| Formula | Space group | System | Functional | Remark | Result |
|---|---|---|---|---|---|
| aqueous cleavage of the Ge-Si bond of GeH2-Si on an edge of a ten-atom cage cut from silicon and capped with H, as on a (100) face, with Si elsewhere (a cluster model of SiGe) by HF2⁻ | - | 3 extra explicit H2O, [etchant] = 1 M, direct route, no adduct | LC-ωPBE-D3(BJ)/SMD//B3LYP-D4 | this method missed its lab check; the change with temperature is unreliable; ωB97M-V's barriers for Ge and SiGe are far above those from measured etch rates | log10 of the per-bond transition state theory rate in s⁻¹ at 80 °C in 1 M etchant -14.0 |
| reaction Cu(P(CH3)3)(Cp)* → Cu(Cp)* + P(CH3)3* on Al-terminated θ-CuAl2(001) precovered with 21.9 Cu per nm² | - | A = 1.83 nm² | RPBE//rev-vdW-DF2 | the layer has a lower arrangement that the search missed; the layer is metastable | transition-state level on the energy profile, with the gas-phase reactant as zero -0.58 eV; ΔΔE_TS (covered − clean, each vs. gas phase) -0.52 eV |
| the reaction CH3C(C)NCCHN* → CH3C(C)NC* + HCN* on Al/Co-terminated CoAl(110) precovered with 2.2 I per nm² | - | 0.91 nm² cell | harmonic transition-state theory on optB88-vdW//rev-vdW-DF2 | the same calculation in rev-vdW-DF2 missed its lab check on clean surfaces' barriers; the barrier may be too high, as the path starts above the reactants' lowest state; the program warned about an electronic state | log10(k_1/s⁻¹), forward step, T = 200 °C -0.7; log10(k_1/s⁻¹), forward step, T = 300 °C 1.9; log10(k_1/s⁻¹), forward step, T = 400 °C 3.8; log10 of the site-normalized backward rate constant in s⁻¹ at unit coverages, 300 °C -3.6 |
| α-quartz SiO2 | P3221 | As-Sn pair (As(Si)–Sn(Si)), charge 0, spin 1/2, about C1 symmetry, nucleus: O with 1 As at 1.74 Å and 1 Sn at 1.93 Å, 1.74 Å from the atom with the most spin | DD-PBE0 on HSE06 geometries | this charge is never the stable one | ¹⁷O isotropic hyperfine coupling constant -10.0 MHz; anisotropic part b of the ¹⁷O hyperfine interaction (A∥ = a_iso + 2b) -5.09 MHz; quadrupolar coupling constant χ of oxygen-17 -8.03 MHz; spin-up minus spin-down electron count in the atom's Voronoi cell 0.024 electrons |
| amorphous Ga-Zn oxide (Ga:Zn = 1:2) | - | Zn atom (bonded to 4 O; 3.36 Å from the defect) at an O vacancy (charge +2; the missing O was bonded to 2 Ga and 1 Zn; nearest metals Zn at 2.8 Å, Ga at 2.9 Å, Ga at 3.0 Å, Zn at 3.0 Å and Ga at 3.3 Å) | HSE06 on r2SCAN geometries | such values missed their lab check; a learned potential made the glass; includes a lasting rearrangement of the glass | ⁶⁷Zn NMR quadrupolar coupling parameter C_Q 25.4 MHz |
| gaseous RhOCl2 | - | name: dichlorooxorhodium | G0W0@ωB97X-D3(BJ)//ωB97X-D3(BJ) | not checked against measurements | BE of occupied level 7 (levels counted from the highest, degeneracies grouped) 12.4 eV; BE of occupied level 8 (levels counted from the highest, degeneracies grouped) 12.7 eV; BE of occupied level 9 (levels counted from the highest, degeneracies grouped) 13.0 eV; BE of occupied level 10 (levels counted from the highest, degeneracies grouped) 13.3 eV; BE of occupied level 11 (levels counted from the highest, degeneracies grouped) 13.6 eV; BE of occupied level 12 (levels counted from the highest, degeneracies grouped) 14.5 eV |
| F added to a regular Si-Si bond near the interface of SiO2 on unstrained Si0.25Ge0.75(001) | - | 0.7 Å from interface 2 on the Si0.25Ge0.75 side | TASK | one site in one model; shallow levels aren't counted; the passivant doesn't stay bonded at the defect; the defect moves or rebonds away from this site | stable charge state q for E_F anywhere in the Si0.25Ge0.75 band gap -1 e |
| GaP (gallium phosphide) | F-43m | O_P at the Ga core of the 30° Shockley partial dislocation, Burgers vector 1/6⟨112⟩, line along ⟨110⟩, glide plane (111), core structure: glide set, with its core atoms paired along the line, one defect per 15.4 Å of line | HSE06 on r2SCAN geometries | not checked against measurements; includes the potential of a charged line, which depends on the cell | core-site defect level (+1/-1) above bulk E_v 1.47 eV |
| a-InGaZnO (In:Ga:Zn = 2:1:1) | - | O atom (bonded to 2 In and 2 Zn; 3.97 Å from the defect) at an O vacancy holding one H (charge -1; as H on metal; the missing O was bonded to 2 In and 1 Ga; nearest metals In at 2.0 Å, In at 2.1 Å, Ga at 2.1 Å, Zn at 2.7 Å and Zn at 3.2 Å) | LAK on r2SCAN geometries | such values missed their lab check; a learned potential made the glass; it may ionize in a larger cell; metals trap two of the electrons, and in HSE06 such forms are almost never as stable as charge +1 | electric quadrupole coupling constant C_Q of the O-17 nucleus -3.81 MHz |
| SiH3Cl* → SiH3* + Cl* on Si-terminated Mo3Si(110) with 8.9 Si/nm² preadsorbed | - | A = 1.35 nm² | r2SCAN+rVV10//rev-vdW-DF2 | not checked against measurements | surface reaction energy ΔE, each adsorbate in its own cell -1.09 eV |
| Cl diffusion along the coincidence interface of Rh(111) with two sheets of graphene | - | matched at 13:16 surface cells, rotated by 13.9°, graphene strained by -1.6% and -1.6% | r2SCAN+rVV10 | the same calculation in r2SCAN missed its lab check; an idealized interface | activation energy Q for diffusion parallel to [-101], incl. any defect formation 0.70 eV; activation energy Q for diffusion parallel to [1-21], incl. any defect formation 0.70 eV; change in diffusion activation energy from bulk to boundary (direction of lowest activation energy) -2.26 eV; segregation-corrected activation energy difference, Q_gb + E_seg − Q_bulk (easiest direction) -5.21 eV |
| RuAl | Pm-3m | randomly placed Sb atoms on Al sites, 6.1 per 100 lattice sites, or 12% of the Al sites | DFT-PBEsol | - | typical nearest-neighbor distance d(Sb–Sb) 3.86 Å; typical nearest-neighbor distance from Sb to Al 3.01 Å; typical nearest-neighbor distance from Sb to Ru 2.60 Å; typical nearest-neighbor distance d(Al–Al) 2.94 Å; typical nearest-neighbor distance from Al to Ru 2.57 Å; typical nearest-neighbor distance d(Ru–Ru) 2.97 Å |
| diamond cubic Si | - | Zn-Co pair (Zn(Si)–Co(i)), charge -1, spin 1, about C3v symmetry, nucleus: Si with 4 Si at 2.35 to 2.36 Å, 4.6 Å from the atom with the most spin, mean of 3 alike | DFT-HSE06 | the isotropic part lacks core polarization | weakest principal silicon-29 hyperfine coupling -4.04 MHz; middle principal silicon-29 HFC value by magnitude -4.22 MHz; ²⁹Si HF tensor principal value A_ii (largest in magnitude) -5.72 MHz |
| m-HfO2 | - | Zr-Cu pair (Zr(Hf)–Cu(i)), charge 0, spin 1/2, about C1 symmetry, nucleus: Hf with 7 O at 2.04 to 2.25 Å, 3.41 Å from the atom with the most spin | DD-PBE0 on HSE06 geometries | this charge is never the stable one | spin-up minus spin-down electron count in the atom's Voronoi cell 0.012 electrons |
| bare NiSi(010), in the setting Pnma, whose b is the shortest axis | - | surface Ni atom (bonded to 6 Si, and to Nb of the adsorbate; 1.3 Å below the adsorbate-free surface's top heavy atom; one of 2 alike) beside reacted NbCl5 (split into Cl3Nb (on Ni and Si), Cl (on Si) and Cl (on Ni and Si)), coverage 0.89 per nm² | r2SCAN ΔSCF on r2SCAN+rVV10 geometries | its lab check passed, but had no case like this; the thin slab distorts; the surface is metastable, as it has a lower form; its calibration, in a metal, may not carry over; other products may be lower | Ni 2p3/2 binding energy (referenced to the Fermi level, calibrated to one measured line) 853.14 eV |
| ZB InP | - | antisite In on the P sublattice (In(P)), charge -1, spin 1/2, about Cs symmetry, nucleus: In with 4 P at 2.55 to 2.56 Å, 6.51 Å from the atom with the most spin, mean of 2 alike | PBEsol on HSE06 geometries | - | spin-up minus spin-down electron count in the atom's Voronoi cell 0.015 electrons |